Compound, Case, Method, Remark, Fermi level above the monoclinic ZrO2 VBM at which charge states -1 and -2 have equal formation energy [eV]
O vacancy in the near-interface region of crystalline monoclinic ZrO2(001) on amorphous SiO2, "d = 5.9 Å from interface 1 into the monoclinic ZrO2 layer, site with 3 Zr nearest neighbours", HISS, one site in one model; one charge is only metastable; the same calculation in HSE06 missed its lab check, 6.11